Simulation summary

Sr3In2P4 (Pnnm); PBEsol; average volume per atom 26.1 A^3/atom
HfNbNiSi2(010) (C2/m), 5.7 Å film; HSE06; average DOS within approximately ±0.2 eV of the Fermi level 0.603 states/eV per atom
AgGaSeS (Pc); PBEsol+D3; average electron effective mass 0.09 m0
LaPd5Al2 (I4/mmm), (100) surface, 6.2 Å film; PET-MAD-S 1.6 (machine-learned potential); surface energy σ 1.48 J m-2
Sc6Au5Ag, (010) thin film, about 7 Å thick ({110} on the underlying cubic axes), with Li for the outermost Au; PBEsol; avg. NN distance r_NN 2.867 Å; separation of the outermost nuclei along the surface normal 6.768 Å; minimum distance d_min from a substitution site to any atom in the rest of the slab 3.049 Å
ordered In0.375Ga0.5Al0.125N (R3m); r2SCANh; calculated largest gap near E_F 1.234 eV; calculated energy separation between the highest filled and lowest empty states 1.234 eV
MnCoO4 (C2/m), Fe(Mn) defect, 1 in 6; r2SCAN+D3(BJ) (remark: doubtful); length of lattice vector a 10.09 Å; b-axis lattice constant 2.823 Å; c-axis length 4.865 Å; avg. dopant–NN distance (6 neighbors) 1.856 Å; lattice volume change on a per-atom basis -1.250 %
BaPbCl4 (P4/mmm), (101) surface, 16.3 Å film; optB88-vdW; surface energy σ 0.34 J m-2